DFT results

With MACE-MPA-0 (machine-learned potential), we obtain for GaTa2ZrC2 [P63mc, no. 186] an incompressibility of 197 GPa.
With r²SCAN, we obtain for Pt3ScLu2Li3Ge3 [Imm2, no. 44] an a-axis lattice constant of 4.493 Å, a b-axis length of 13.49 Å, a unit-cell edge length c of 6.364 Å, a mass density of 10.50 g/cc and an average distance from each atom to its closest neighbor of 2.716 Å.
Calculations on AgRhMg4 [P4/mmm, no. 123] (at 3 GPa) with r²SCAN (remark: without LO-TO splitting) yield an ω_max(Γ) of 357 cm-1.
With MACE-MPA-0 (machine-learned potential), we obtain for CdAg2GeTeSe3 [Cm, no. 8] a transverse wave speed cT in a polycrystalline solid of 1.456 km/s and an elastic Debye temperature θD of 159.2 K.
Calculations on AlGaCu4TiSc [P4/mmm, no. 123] with rMS-RPBEl yield a density of states within about 0.2 eV of the Fermi energy of 0.281 states/eV per atom.
With GGA-PBEsol, we obtain for Al6WMoTi4 [C2/m, no. 12] (+1.6% uniaxial strain along [010], other dimensions held) a frequency of the lowest Γ-point optical mode (negative values denote imaginary frequencies) of 116.9 cm-1.
With GGA-PBEsol, we obtain for Ga2In3B2P7 [R3m, no. 160] (remark: without LO-TO splitting) an ω_max(Γ) of 712 cm-1.
Calculations on CuSr2O4 [I4/mmm, no. 139] with HSE yield a volume per atom of 13.0 Å^3/atom.